First-principles data

We ran DFT-PBEsol on the (10-10) surface plane of NaClF2 (R-3m, No. 166) (7.5 Å film) and found that its CBM depth below vacuum is 4.66 eV.

When the (010) surface plane of Mg2GeO4 (Pbam, No. 55) (9.0 Å film) is calculated with MACE-MPA-0+D3(BJ) (machine-learned potential), the specific surface energy is 1.60 J/m^2.